Ti3N (P6322, no. 182); HSE; computed band gap: 0.00 eV
Zn2SnTe2Se2 (P2); HSE; computed band gap: 0.64 eV